Computed values

compound, theory, remark, ΔE_rxn (species adsorbed separately) [eV]
the reaction Mo(CH2CHCH)* → Mo* + CH2CHCH* on Mo(110), r2SCAN+rVV10//rev-vdW-DF2, this method puts whole depositions too far uphill, -0.26